With PET-OMAD-S (machine-learned potential), we obtain for ordered PbZr₀.₅Hf₀.₅O₃ (space group R3m) (ε_[0001] = +1.6%, uniaxial) a strain energy per atom of 1.657 meV atom⁻¹ and a uniaxial normal stress (compression negative) of 2.320 GPa.
With rev-vdW-DF2, we obtain for ordered HfSSe₀.₅Te₀.₅ (space group P3m1) (+2.4% biaxial (0001) strain at constant perpendicular cell length) a strain energy per atom of 13.27 meV atom⁻¹ and an average in-plane stress (tensile positive) of 3.507 GPa.